DFT results

## AcO(N3) in I4/mmm
r2SCANh results
calculated least direct gap: 3.50 eV
density: 5.83 g/cm³

## Rb3Na2H5 in Immm, no. 71
HSE06 results
calculated least direct gap: 3.63 eV